gaseous Bi(NMe2)3, name: tris(dimethylamido)bismuth / ωB97M-V without VV10//ωB97X-D3(BJ) / permanent electric dipole moment 1.22 D
an isolated pair of neutral Fe and Ge atoms, lowest electronic state found, positive if the Ge end is positive / scalar-relativistic r²SCAN / dipole moment at a separation of 0.6 Å 0.22 D / dipole moment at a separation of 0.7 Å 0.76 D / dipole moment at a separation of 0.8 Å 0.11 D / dipole moment at a separation of 0.9 Å 0.34 D / dipole moment at a separation of 1 Å -0.46 D / dipole moment at a separation of 1.1 Å -0.01 D
gaseous InMe3(OH2), name: aquatrimethylindium / ωB97M-V without VV10//ωB97X-D3(BJ) / permanent electric dipole moment 2.85 D
gaseous Al(NEtMe2), name: (ethyldimethylamine)aluminium / ωB97M-V without VV10//ωB97X-D3(BJ) / permanent electric dipole moment 4.95 D
gaseous Ti((CH3)3CNH)I3 / ωB97X-D3(BJ) / magnitude of the dipole moment 4.04 D
gaseous Mo(allyl)(CO)2, name: (allyl)dicarbonylmolybdenum / ωB97M-V without VV10//ωB97X-D3(BJ) (remark: a ground state's spin is unsure) / permanent electric dipole moment 3.77 D
pair of neutral Cr and Ta atoms in vacuum, lowest state found, a positive value means Ta is the positive end of the dipole / scalar-relativistic r²SCAN / dipole moment at a separation of 0.3 Å -0.24 D / dipole moment at a separation of 0.35 Å 0.76 D / dipole moment at a separation of 0.4 Å 0.62 D / dipole moment at a separation of 0.45 Å -2.32 D / dipole moment at a separation of 0.5 Å 1.10 D / dipole moment at a separation of 0.6 Å 2.82 D
an isolated pair of neutral Mg and Sc atoms, lowest electronic state found, positive if the Sc end is positive / scalar-relativistic r²SCAN / dipole moment at a separation of 1.6 Å 2.05 D / dipole moment at a separation of 1.8 Å 1.42 D / dipole moment at a separation of 2 Å 0.80 D / dipole moment at a separation of 2.2 Å 0.74 D / dipole moment at a separation of 2.4 Å 0.94 D / dipole moment at a separation of 2.6 Å 1.13 D
an isolated pair of neutral C and Ga atoms, lowest electronic state found, positive if the Ga end is positive / scalar-relativistic r²SCAN / dipole moment at a separation of 0.125 Å -0.91 D / dipole moment at a separation of 0.15 Å -0.65 D / dipole moment at a separation of 0.2 Å 0.11 D / dipole moment at a separation of 0.25 Å 1.01 D / dipole moment at a separation of 0.3 Å 1.97 D / dipole moment at a separation of 0.35 Å 2.67 D
pair of neutral Ni and Ag atoms in vacuum, lowest state found, a positive value means Ag is the positive end of the dipole / scalar-relativistic r²SCAN / dipole moment at a separation of 0.3 Å 0.73 D / dipole moment at a separation of 0.35 Å 0.27 D / dipole moment at a separation of 0.4 Å 0.79 D / dipole moment at a separation of 0.45 Å 2.27 D / dipole moment at a separation of 0.5 Å 1.89 D / dipole moment at a separation of 0.6 Å 1.61 D
gaseous Si(OH)(OtBu)2, name: bis(tert-butoxo)(hydroxo)silicon / ωB97M-V without VV10//ωB97X-D3(BJ) / permanent electric dipole moment 0.78 D
pair of neutral Na and Rh atoms in vacuum, lowest state found, a positive value means Rh is the positive end of the dipole / scalar-relativistic r²SCAN / dipole moment at a separation of 1.1 Å -2.96 D / dipole moment at a separation of 1.2 Å -2.81 D / dipole moment at a separation of 1.3 Å -2.77 D / dipole moment at a separation of 1.4 Å -2.83 D / dipole moment at a separation of 1.5 Å -2.98 D / dipole moment at a separation of 1.6 Å -2.94 D
gaseous GeMe2Br, name: bromodimethylgermanium / ωB97M-V without VV10//ωB97X-D3(BJ) / permanent electric dipole moment 2.75 D
gaseous [Ca(OiPr)2]2 / PBE0-D3(BJ) / permanent electric dipole moment 8.73 D / HOMO eigenvalue -5.73 eV / computed H-L gap 4.36 eV / E_ZPVE 1022.8 kJ/mol / entropy at 298 K and standard pressure 738 J/(mol K) / harmonic frequency of the mode with the highest IR intensity 1191 cm^-1
gaseous Hf(SiCl3)Cl3 / ωB97X-D3(BJ) / magnitude of the dipole moment 1.22 D
gaseous Al(OSiH2OSiH2OSiH2OSiH2OCH(CH3)2)(CH3)2 / ωB97X-D3(BJ) / magnitude of the dipole moment 4.91 D
gaseous [BMe2(OH)]2 / PBE0-D3(BJ) / permanent electric dipole moment 3.44 D / HOMO eigenvalue -7.88 eV / computed H-L gap 7.40 eV / E_ZPVE 488.8 kJ/mol / entropy at 298 K and standard pressure 482 J/(mol K) / harmonic frequency of the mode with the highest IR intensity 3707 cm^-1
gaseous AlC8H17O2, the monomer of Al2(C4H7O2)2(Et)4 (C4H7O2 has SMILES CC(=O)C(C)[O-]), from the crystal with space group P-1, 2 formula units per primitive cell, an ordered model of a disordered crystal / rev-vdW-DF2 / dipole moment magnitude 5.13 D
gaseous In(NMe2)2, name: bis(dimethylamido)indium / ωB97M-V without VV10//ωB97X-D3(BJ) / permanent electric dipole moment 0.49 D
an isolated pair of neutral Al and Kr atoms, lowest electronic state found, positive if the Kr end is positive / scalar-relativistic r²SCAN / dipole moment at a separation of 3 Å 1.26 D / dipole moment at a separation of 3.25 Å 0.82 D
gaseous Pd(acac)2, acac: acetylacetonato / PBE0-D3(BJ) / permanent electric dipole moment 0.00 D / HOMO eigenvalue -6.23 eV / computed H-L gap 5.05 eV / E_ZPVE 596.9 kJ/mol / entropy at 298 K and standard pressure 541 J/(mol K) / harmonic frequency of the mode with the highest IR intensity 1638 cm^-1
gaseous [GaMe2(SH)]2 / PBE0-D3(BJ) / permanent electric dipole moment 1.18 D / HOMO eigenvalue -7.43 eV / computed H-L gap 6.87 eV / E_ZPVE 432.5 kJ/mol / entropy at 298 K and standard pressure 536 J/(mol K) / harmonic frequency of the mode with the highest IR intensity 772 cm^-1
gaseous FeCl2(CO)3, name: tricarbonyldichloroiron / ωB97M-V without VV10//ωB97X-D3(BJ) (remark: a ground state's spin is unsure) / permanent electric dipole moment 2.83 D
gaseous Ga(C5H7O3)3 (C5H7O3 has SMILES COC(=O)C=C(C)[O-]), from the crystal with space group P-1, 2 formula units per primitive cell, hypothetical packing copied from the Al analogue / rev-vdW-DF2 / dipole moment magnitude 2.70 D / average gallium–oxygen bond length 1.980 Å